DFT results

Cd3Te2S in P3m1, start: r²SCAN
functional: GW (G0W0@r2SCAN)
calculated band-gap energy: 1.22 eV